Computed values

We ran HSE06 fit to orders on FeKP2O7 (P21/c) (transition: Néel) and found that its Curie-Weiss temperature by the fit to orders in HSE06 is -42 K.
When Sc2V2O7 (C2/m) (transition: either) is calculated with HSE06 fit to orders, the Curie-Weiss temperature by the fit to orders in HSE06 is 136 K.
When β-V2Mn2O7 (transition: Curie) is calculated with HSE06 fit to orders, the Curie-Weiss temperature by the fit to orders in HSE06 is 38 K.
When GdCuO2 (R-3m) (transition: Néel) is calculated with HSE06 fit to orders, the Curie-Weiss temperature by the fit to orders in HSE06 is -16 K.
When Sr2Cu(OH)6 (P21/c) (transition: Néel) is calculated with HSE06 fit to orders, the Curie-Weiss temperature by the fit to orders in HSE06 is 0.0 K.
When V2TiO4 (Fd-3m) (transition: Néel) is calculated with HSE06 fit to orders, the Curie-Weiss temperature by the fit to orders in HSE06 is -1301 K.
We ran HSE06 fit to orders on spinel Ni2GeO4 (transition: Néel) and found that its Curie-Weiss temperature by the fit to orders in HSE06 is 13 K. Experiment gives it a Curie-Weiss temperature of -6 K (cubic).
When SnAgF6 (P-1) (transition: either) is calculated with HSE06 fit to orders, the Curie-Weiss temperature by the fit to orders in HSE06 is -4 K.
We ran HSE06 fit to orders on Cr2CuO4 (I41/amd) (transition: Curie) and found that its Curie-Weiss temperature by the fit to orders in HSE06 is -294 K. As measured, Cr2CuO4 (spinel) has a Curie-Weiss temperature of -600 K.
We ran HSE06 fit to orders on Mn2TiO4 (P4322) (transition: Curie) and found that its Curie-Weiss temperature by the fit to orders in HSE06 is -271 K.